ordered In0.5Ga0.5As0.5Sb0.5 (Pm), -1.5% (010) biaxial strain / LDA (remark: doubtful: so small a gap may close between the k-points) / calculated band gap Eg: 0.01 eV
ZrS2 (Fm-3m) / HSE06 / calculated band gap Eg: 0.60 eV; vs expt.: ZrS2 (P-3m1): band gap = 1.68 eV (n-type)
β-SiBr4, +1% (100) biaxial strain / HSE06@PBE / calculated band gap Eg: 5.33 eV
InBP2 (P-4m2), +4.5% biaxial strain in the (001) plane / WC / calculated band gap Eg: 0.00 eV
Ba3HfTi2O9 (Amm2) / LAK / calculated band gap Eg: 2.69 eV
MoO3, 2D sheet / LDA / calculated band gap Eg: 1.63 eV
Cr2OSI2 (Pmm2) / B3LYP / calculated band gap Eg: 1.89 eV
ordered Ge0.5Sn0.5O (P4/nmm) / PBE / calculated band gap Eg: 0.84 eV